Simulation summary

crystal & case & method & remark & result \\
\hline
gas-phase reaction Hf(nPr)(NMe2)3 → Hf(NMe2)3 + nPr & - & CCSD(T)//PBE0-D3(BJ) & not checked against measurements & BDE at 298 K 315.0 kJ/mol \\
gas-phase reaction Li(acnac) → Li + acnac & acnac: 4-methylamino-3-penten-2-onato & r2SCAN-D4//PBE0-D3(BJ) & not checked against measurements & BDE at 298 K 417.9 kJ/mol \\
the gas-phase reaction Co(CF3)(CO)4 → Co(CO)4 + CF3 & - & ωB97M-V//PBE0-D3(BJ) in PySCF & - & BDE at 298 K 207.3 kJ/mol \\
gas-phase reaction ZnCl(hmds) → ZnCl + hmds & hmds: bis(trimethylsilyl)amido & CCSD(T)//PBE0-D3(BJ) & not checked against measurements & BDE at 298 K 411.5 kJ/mol \\
gas-phase reaction AsCl2(NEtMe) → AsCl2 + NEtMe & - & PBE0-D3(BJ) & not checked against measurements & BDE at 298 K 239.1 kJ/mol; reaction entropy ΔS$_{r}$ (298 K, 1 bar) 190 J/(mol K) \\
the gas-phase reaction AlH2Br → AlH2 + Br & - & PBE0-D3(BJ) & not checked against measurements & BDE at 298 K 422.2 kJ/mol; reaction entropy ΔS$_{r}$ (298 K, 1 bar) 124 J/(mol K) \\
gas-phase reaction IrF5 → IrF4 + F & - & r2SCAN-D4//PBE0-D3(BJ) & not checked against measurements & BDE at 298 K 199.7 kJ/mol \\
gas-phase reaction SiH3(iPr-amd) → SiH3 + iPr-amd & iPr-amd: N,N'-diisopropylacetamidinato & PBE0-D3(BJ) & not checked against measurements & BDE at 298 K 365.1 kJ/mol; reaction entropy ΔS$_{r}$ (298 K, 1 bar) 184 J/(mol K) \\
gas-phase reaction Sn(NH2)3(NMe2) → Sn(NH2)3 + NMe2 & - & ωB97M(2)//PBE0-D3(BJ) & not checked against measurements & BDE at 298 K 256.1 kJ/mol \\
gas-phase reaction ZnMe2 → ZnMe + Me & - & ωB97M-V//PBE0-D3(BJ) & this method missed its lab check & BDE at 298 K 311.4 kJ/mol; Gibbs energy change on reaction at 298 K and 1 bar 268 kJ/mol; Gibbs energy change on reaction at 500 K and 1 bar 237 kJ/mol; Gibbs energy change on reaction at 700 K and 1 bar 207 kJ/mol \\
gas-phase reaction ZnCl(NEt2) → ZnCl + NEt2 & - & ωB97M-V//PBE0-D3(BJ) & not checked against measurements; unsure, as CCSD(T) disagrees & BDE at 298 K 287.6 kJ/mol; Gibbs energy change on reaction at 298 K and 1 bar 237 kJ/mol; Gibbs energy change on reaction at 500 K and 1 bar 202 kJ/mol; Gibbs energy change on reaction at 700 K and 1 bar 166 kJ/mol \\
the gas-phase reaction Ru(PhEt)(dmbd) → Ru(PhEt) + dmbd & PhEt: ethylbenzene, dmbd: 2,3-dimethylbutadiene & CCSD(T)//PBE0-D3(BJ) & not checked against measurements & BDE at 298 K 383.9 kJ/mol \\
gas-phase reaction Ti(NH2)(NMe2)3 → Ti(NH2)(NMe2)2 + NMe2 & - & ωB97M(2)//PBE0-D3(BJ) & not checked against measurements & BDE at 298 K 335.3 kJ/mol \\
the gas-phase reaction WF2Cl4 → WFCl4 + F & - & ωB97M-V//PBE0-D3(BJ) & - & BDE at 298 K 362.5 kJ/mol; Gibbs energy change on reaction at 298 K and 1 bar 315 kJ/mol; Gibbs energy change on reaction at 500 K and 1 bar 283 kJ/mol; Gibbs energy change on reaction at 700 K and 1 bar 251 kJ/mol \\
gas-phase reaction Ir(acac)(CO)2 → Ir(acac)(CO) + CO & acac: acetylacetonato & PBE0-D3(BJ) & not checked against measurements & BDE at 298 K 302.5 kJ/mol; reaction entropy ΔS$_{r}$ (298 K, 1 bar) 164 J/(mol K) \\
the gas-phase reaction Si2Cl6 → SiCl3 + SiCl3 & - & PBE0-D3(BJ) & - & BDE at 298 K 307.9 kJ/mol; reaction entropy ΔS$_{r}$ (298 K, 1 bar) 194 J/(mol K) \\
gas-phase reaction TeH(OtBu) → TeH + OtBu & - & PBE0-D3(BJ) & not checked against measurements; spin-orbit coupling is treated only roughly & BDE at 298 K 195.5 kJ/mol; reaction entropy ΔS$_{r}$ (298 K, 1 bar) 150 J/(mol K) \\
gas-phase reaction Si(NHtBu)(OMe)3 → Si(OMe)3 + NHtBu & - & r2SCAN-D4//PBE0-D3(BJ) & not checked against measurements & BDE at 298 K 424.9 kJ/mol \\
the gas-phase reaction MoO2 → MoO + O & - & r2SCAN-D4//PBE0-D3(BJ) & not checked against measurements & BDE at 298 K 642.4 kJ/mol \\
gas-phase reaction SnMe3Et → SnMe2Et + Me & - & CCSD(T)//PBE0-D3(BJ) & - & BDE at 298 K 293.0 kJ/mol \\
gas-phase reaction AuCl(PH3) → AuCl + PH3 & - & CCSD(T)//PBE0-D3(BJ) & - & BDE at 298 K 231.5 kJ/mol \\
the gas-phase reaction LaCp2(NMe2) → LaCp2 + NMe2 & - & PBE0-D3(BJ) & not checked against measurements & BDE at 298 K 321.0 kJ/mol; reaction entropy ΔS$_{r}$ (298 K, 1 bar) 169 J/(mol K) \\
the gas-phase reaction AlCl(NH2)2 → Al(NH2)2 + Cl & - & ωB97M-V//PBE0-D3(BJ) & not checked against measurements & BDE at 298 K 522.1 kJ/mol; Gibbs energy change on reaction at 298 K and 1 bar 482 kJ/mol; Gibbs energy change on reaction at 500 K and 1 bar 454 kJ/mol; Gibbs energy change on reaction at 700 K and 1 bar 426 kJ/mol \\
gas-phase reaction Zn(acac)2(C2H4) → Zn(acac)2 + C2H4 & acac: acetylacetonato & ωB97M-V//PBE0-D3(BJ) & not checked against measurements; a ligand is only loosely held & BDE at 298 K 12.5 kJ/mol; Gibbs energy change on reaction at 298 K and 1 bar -21 kJ/mol; Gibbs energy change on reaction at 500 K and 1 bar -48 kJ/mol; Gibbs energy change on reaction at 700 K and 1 bar -75 kJ/mol \\